First-principles data

Task: estimate the LDA result for Li substituting for Si in beta-Si3N4 (P63/m) (1 in 18) (remark: doubtful: the moment doesn't fit the electron count, so bands are partly filled on this k-mesh).
Answer: M_tot per cell 1.658 μ_B and maximum spin magnetic moment on a single atom 0.426 μ_B

Q: What does r²SCAN give for the (1 1 0) surface of tetragonal MnAuAg (I4mm) (7.1 Å thick)?
A: The E_surf is 1.05 J/m^2.